Simulation summary

rev-vdW-DF2 run on unmodified copper (100), ordered monolayer of the carboxylic acid C7HF5O2 (R-COOH → RCOO* + ½ H2, R = pentafluorophenyl), Γ = 3.94 molecules nm⁻², 2/cell (remark: this kind of calculation missed its lab check; such changes were mostly too negative) finished: change in work function on coating = 0.57 eV
BEEF-vdW on rev-vdW-DF2 geometries run on unmodified molybdenum (110), ordered monolayer of the sulfonic acid C6H6O3S (R-SO3H → RSO3* + ½ H2, R = phenyl), Γ = 4.09 molecules nm⁻², 2/cell (remark: this kind of calculation missed its lab check; such changes were mostly too negative) finished: change in work function on coating = -2.64 eV
r²SCAN+rVV10 on rev-vdW-DF2 geometries run on unmodified cobalt (0001), ordered monolayer of the sulfonic acid C10H5F17O3S (R-SO3H → RSO3* + ½ H2, R = 1H,1H,2H,2H-perfluorodecyl), Γ = 3.81 molecules nm⁻², 2/cell (remark: this kind of calculation missed its lab check; such changes were mostly too negative) finished: change in work function on coating = -0.57 eV
r²SCAN+rVV10 on rev-vdW-DF2 geometries run on pristine RuAl(110), ordered monolayer of the phosphonic acid C6H6F9O3P (R-PO(OH)2 → RPO3H* + ½ H2, R = 1H,1H,2H,2H-perfluorohexyl), Γ = 2.28 molecules nm⁻², 2/cell (remark: this kind of calculation missed its lab check; r2SCAN+rVV10's magnetism here may be an artefact; such changes were mostly too negative) finished: change in work function on coating = -0.21 eV
rev-vdW-DF2 run on unmodified tantalum (110), ordered monolayer of the phosphonic acid C6H7O3P (R-PO(OH)2 → RPO3* + H2, R = phenyl), Γ = 4.35 molecules nm⁻², 2/cell (remark: this kind of calculation missed its lab check; such changes were mostly too negative) finished: change in work function on coating = -2.26 eV
BEEF-vdW on rev-vdW-DF2 geometries run on hydroxylated monoclinic ZrO2(-111) surface carrying 4.5 bridging OH per nm², ordered monolayer of the silanetriol C10H7F17O3Si (O-H* + R-Si(OH)3 → O-Si(OH)2R* + H2O, R = 1H,1H,2H,2H-perfluorodecyl), Γ = 2.25 molecules nm⁻², 1/cell (remark: this kind of calculation missed its lab check; such changes were mostly too negative; the silanes aren't cross-linked; protons moved, so the layer isn't quite the equation's product; includes a rearrangement of the surface) finished: change in work function on coating (the step in the vacuum level, with no band bending) = 0.38 eV
rev-vdW-DF2 run on bare Ir(111), ordered monolayer of the carboxylic acid C12H24O3 (R-COOH → RCOO* + ½ H2, R = 11-hydroxyundecyl), 3.93 molecules per nm², 1 per cell (remark: this kind of calculation missed its lab check; such changes were mostly too negative) finished: change in work function on coating = -3.13 eV
BEEF-vdW on rev-vdW-DF2 geometries run on bare tetragonal SrTiO3(001), TiO2-ended, ordered monolayer of the phosphonic acid C12H27O3P (R-PO(OH)2 → RPO3H* + H*, R = dodecyl, H* on a surface anion), Γ = 3.3 molecules nm⁻², 1/cell (remark: this kind of calculation missed its lab check; such changes were mostly too negative) finished: change in work function on coating (the step in the vacuum level, with no band bending) = -0.84 eV